Calculated properties

Ta2FeS6 (C2/m, No. 12) | rVV10 | volume 19.6 Å³/atom
L12 TiPt3 (Pm-3m), Be substituting for Pt, 1 in 24 | TM | density of states within about 0.4 eV of the Fermi level 0.874 states/eV per atom
HoH2O2Cl (010) (P21/m, No. 11), 3.6-Å-thick slab | PBEsol+SOC (remark: doubtful: differences from other cells or methods may come from unequal k-meshes, smearings or other settings) | largest orbital moment on one atom, in size 3.415 μB
SnGe5Se3Te2S (Cm) | PET-OMat-S (machine-learned potential) | bulk modulus 30 GPa
TcV (Pm-3m, No. 221), cadmium atom occupying a technetium lattice site (Cd_Tc), on 1 of 16 sublattice sites | vdW-DF3-opt2 | density of states within about 0.4 eV of the Fermi level 0.652 states/eV per atom
Rb2TeO2F4 (I4/m, No. 87) | DFT-PBEsol | electron effective mass 0.94 m_e
Sr8N4O (001) (F-43m, No. 216), 5.4-Å-thick slab | hybrid DFT (HSE06) | calculated band gap 0.00 eV
RhAu2Zn3 (P4/mmm) | hybrid DFT (HSE06) | density of states within about 0.4 eV of the Fermi level 0.204 states/eV per atom | shear modulus (Hill average) 46.04 GPa | Young's modulus (Hill average) 124.1 GPa | elastic constant C11 183.4 GPa | elastic constant C12 111.0 GPa | elastic constant C13 118.6 GPa
Sn5Ge7 (P-4m2), Sb substituting for Ge (site 4 of 4), 1 in 14 | hybrid DFT (HSE06) | density of states within about 0.4 eV of the Fermi level 0.196 states/eV per atom
CaSb (P-62m), Bi substituting for Sb (site 2 of 2), 1 in 18 | hybrid DFT (HSE06) | calculated gap between filled and empty levels 0.000 eV
LaCoC (P42/mmc), Zr substituting for La, 1 in 8 | DFT-PBEsol | density of states within about 0.4 eV of the Fermi level 0.694 states/eV per atom
PdTa2 (110) (Fmmm, No. 69), 13.8-Å-thick slab | DFT (r2SCAN) | surface energy 2.60 J/m2
MgGeSbAs (I212121, No. 24) | DFT-PBEsol | volume 27.6 Å³/atom
BiAs3Se6 (P21/m, No. 11), antimony atom occupying a selenium lattice site (SbSe) (site 2 of 6), on 1 of 24 sublattice sites | hybrid DFT (HSE06) (remark: doubtful: it includes the strain energy of another functional's geometry) | substitution energy 1.26 eV
Sr6PdNi (P-31c), Li substituting for Pd, 1 in 4 | DFT (r2SCAN) | substitution energy 1.72 eV
CuAuYMg (110) (F-43m, No. 216), 7.1-Å-thick slab | r2SCAN+D3(BJ) (remark: doubtful) | density of states within about 0.2 eV of the Fermi level 0.487 states/eV per atom
BiScSb2Se6 (Cm, No. 8) | DFT (LDA) | hole mass (harmonic mean over directions) 0.502 m_e | shear modulus (Hill average) 25.19 GPa | Young's modulus (Hill average) 62.73 GPa | Poisson's ratio (Hill average) 0.245
Fe6V7 (R-3m, No. 166) | DFT-PBEsol | elastic constant C13 160.6 GPa | elastic constant C33 316.0 GPa | elastic constant C44 78.66 GPa | largest spin moment on one atom 0.906 μB | Poisson's ratio (Hill average) 0.314 | longitudinal speed of sound in a polycrystal 6.940 km/s
Zn2Ca3Sr2 (C2/m, No. 12) | DFT (LDA) | lowest optical phonon at the zone centre (negative if imaginary) 65.91 cm⁻¹
TaSc2B2 (C2/c, No. 15) | DFT (r2SCAN) | volume 16.3 Å³/atom
Ga2Pd3Ba (P6/mmm, No. 191) | optPBE-vdW | density of states within about 0.4 eV of the Fermi level 0.331 states/eV per atom
HfNi2Te3 (C2/m) | hybrid DFT (HSE06) | density of states within about 0.4 eV of the Fermi level 0.526 states/eV per atom
TiHf2Te6 (R-3, No. 148), two-dimensional structure, 1 monolayer | r2SCAN+D3(BJ) (remark: doubtful: the k-mesh, or the interpolation on it, may be too coarse) | density of states within about 0.2 eV of the Fermi level 0.374 states/eV per atom
Ca2PN3 (001) (Cmce, No. 64), 11.2-Å-thick slab | hybrid DFT (HSE06) | surface energy 1.18 J/m2
VSe2 (Cmce, No. 64), two-dimensional structure, 4L | r2SCAN+D3(BJ) | largest spin moment on one atom 1.107 μB
ordered Nb3Al0.5Ga0.5 (Pm-3, No. 200) | WC | calculated band gap 0.00 eV
Ni3PtFe3 (100) (I4mm, No. 107), 5.1-Å-thick slab | DFT (r2SCAN) | mean distance to the nearest neighbour 2.422 Å | shortest distance between two atoms 2.350 Å
InAu2Hf (Fm-3m, No. 225), cadmium atom occupying an indium lattice site (CdIn), on 1 of 8 sublattice sites | DFT (r2SCAN) | lattice constant a 6.729 Å | mean distance from the doped site to its 8 nearest neighbours 2.897 Å | change in volume per atom -0.293 %
GeSi4 (I-4m2), C substituting for Ge, 1 in 10 | hybrid DFT (HSE06) | calculated widest gap near the Fermi level 1.022 eV | calculated gap between filled and empty levels 1.022 eV [lab value: Si0.8Ge0.2 (alloy, amorphous): optical gap 1.62 eV (film, hydrogenated (a-Si1-xGex:H), glow discharge)]
Bi6S11I (P1), middle pair | r2SCAN+D4 (remark: doubtful: it includes the strain energy of another functional's geometry) | interaction energy of the pair (negative for attraction) -1.032 eV
CsGaP (Immm), (100) surface, 3.8 Å film | DFT (LDA) | electron affinity 2.16 eV
InZn2Au2 (101) (I4/mmm, No. 139), 10.7-Å-thick slab | optB88-vdW | density of states within about 0.2 eV of the Fermi level 0.294 states/eV per atom